Computed values

Task: estimate the PBE0+SOC result for monoclinic Mg2CdHgZnS5 [Cm, monoclinic].
Answer: energy relative to the composition-weighted average of Mg2Hg2ZnS5 and Mg2Cd2ZnS5 in their Cm forms 0.204 meV per atom